Hg3USe2Cl6 (C2/m) by r²SCAN+rVV10 -> saturation magnetisation μ_0M_s 0.068 T